DFT results

PBEsol run on MgO [Fm-3m], C on O's site, charge +4, C relaxed off the site, like an interstitial beside a vacancy finished: interatomic distance between C and the 5th through 7th closest of the magnesium atoms adjacent to it or to its unrelaxed position = 3.61 Å, stretching constant k(C–Mg) for the 5th–7th nearest Mg among atoms neighboring C or its starting site = 0.7 eV/Å²